As measured, PbTiO3 (macedonite, P4mm) has a formation enthalpy of -1198.7 kJ/mol (298.15 K). LDA predicts that PbTiO3 (lead titanate) (Amm2) (remark: doubtful: it includes the strain energy of another functional's geometry) has a formation enthalpy of -2.6 eV per atom. PBE gives T′-lanthanum cuprate (remark: doubtful: it includes the strain energy of another functional's geometry) a formation enthalpy of -2.7 eV per atom. PET-OMat-S (machine-learned potential) gives CrTiNbN3 (P-3m1) (P-3m1 ordering, 0% unlike pairs) a formation enthalpy of -1.0 eV per atom. PBE gives NaMn2InTe4 (I-42m) a formation enthalpy of -0.3 eV per atom. MACE-MPA-0 (machine-learned potential) gives Zr6MnTe2 (P-62m) a formation enthalpy of -0.5 eV per atom. PBE gives PdNi3Ge4 (Pm) a formation enthalpy of -0.3 eV per atom. PBE+D3(BJ) gives Ag5CuSn6 (P-3m1) (remark: doubtful: it includes the strain energy of another functional's geometry) a formation enthalpy of 0.0 eV per atom. PW91 predicts that CaSrRu2O6 (Imm2) (remark: doubtful: it includes the strain energy of another functional's geometry) has a formation enthalpy of -2.0 eV per atom. LAK gives SrSnHf2O6 (P4/mmm) (remark: doubtful: it includes the strain energy of another functional's geometry) a formation enthalpy of -3.2 eV per atom. PBE gives CaCo2ZrO6 (P4/mmm) (remark: doubtful: it includes the strain energy of another functional's geometry) a formation enthalpy of -2.0 eV per atom. PBEsol predicts that a sheet of As2S3 (arsenic trisulfide) has a formation enthalpy of -0.1 eV per atom. r2SCAN predicts that In2BSb3 (Imm2) has a formation enthalpy of 0.1 eV per atom. revPBE gives InGa2AlAs4 (Cm) (remark: doubtful: it includes the strain energy of another functional's geometry) a formation enthalpy of -0.3 eV per atom. AM05 predicts that InYB2N4 (Pmm2) (remark: doubtful: it includes the strain energy of another functional's geometry) has a formation enthalpy of -0.4 eV per atom. SCAN predicts that ScLuTa2O8 (P2) (remark: doubtful: the cell isn't fully relaxed) has a formation enthalpy of -3.5 eV per atom. PBEsol predicts that Hf2VC3 (P2/m) has a formation enthalpy of -0.7 eV per atom. As measured, CdS (P63mc) has a formation enthalpy of -144 kJ/mol (298 K). PBE+D4 gives CdS (cadmium sulfide) (P-6m2) a formation enthalpy of -0.4 eV per atom. PBE+U gives CsSr2V3O10 (P4/mmm) a formation enthalpy of -2.7 eV per atom. r²SCAN+rVV10 gives ZrSeTe (P3m1) (remark: doubtful: it includes the strain energy of another functional's geometry) a formation enthalpy of -1.3 eV per atom. LDA gives In4GeTe7 (P-3m1) a formation enthalpy of -0.2 eV per atom. revPBE predicts that Ta2CuAl (Pmmm) (remark: doubtful: it includes the strain energy of another functional's geometry) has a formation enthalpy of -0.1 eV per atom. PET-OMat-S (machine-learned potential) predicts that PdCoB2 (Pmn21) has a formation enthalpy of -0.2 eV per atom. LDA gives MgSnO2 (P21/m) (remark: doubtful: it includes the strain energy of another functional's geometry) a formation enthalpy of -2.1 eV per atom. PET-OMat-S (machine-learned potential) gives ThSb (thorium monoantimonide) (Pm-3m) a formation enthalpy of -0.8 eV per atom.